Calculated properties

GeH2O4Sr (Fdd2) was studied in r2SCAN, where its ρ equals 4.06 g/cm³, its signed distance to the hull of all other phases (positive above) equals -5 meV per atom and its cohesive energy (E_coh) equals 4.67 eV/atom.